Simulation summary

| Crystal | Space group | System | Theory | Remark | Result |
|---|---|---|---|---|---|
| ordered MoS₁.₅Te₀.₅ | Imm2, no. 44 | -0.8% [100] uniaxial strain | PBE+D3(BJ) | doubtful: the gap is so narrow that the bands may be inverted | hole eff. mass (directional harmonic avg.) 1.880 m_0 |
| CuAu-ordered Ga₀.₅In₀.₅Sb | - | - | PET-OMAD-S (machine-learned potential) | - | volume 31.5 Å³/atom |
| WP2 | Cmc21 | +2.4% uniaxial strain along [100] | PBE | - | density of states within about 0.2 eV of the Fermi energy 0.191 states/eV per atom |
| AuNiPdSn | P3m1, no. 156 | -1.2% biaxial strain parallel to (112̄0) | PBE+SOC | - | density of states within about 0.2 eV of the Fermi energy 0.520 states/eV per atom; mean magnitude of the group velocity on the Fermi surface 4.477 10⁵ m/s |